First-principles data

compound  system  method  remark  net growth per cycle (GPC) of Rh at 300 °C [atoms/nm²]  net growth per cycle (GPC) of Rh at 400 °C [atoms/nm²]
thermal atomic layer deposition of Rh on Rh(111) from RhH(CO)₄ and (CH₃)₂NNH₂, with RhH(CO)₄ dosed first  doses: 10 Pa for 2 s then 100 Pa for 10 s, with 5 s purges  a mean-field microkinetic model on optB88-vdW//rev-vdW-DF2 (worse than guessing on published processes)  this model missed its lab check; the model has no sink for the precursor's carbon, so any that stays limits growth; unlimited, CVD-like growth from an endless supply of gas  150000  140000